{"formula": "FeSi-type RuSi", "sg": "P213", "case": "Fe substituting for Ru, 3.12% Fe", "xc": "PBE", "lattice parameter along the a axis [Å]": 4.728, "average nearest-neighbor distance at the 13-coordinate dopant site [Å]": 2.668, "relative change in volume per atom [%]": -0.519}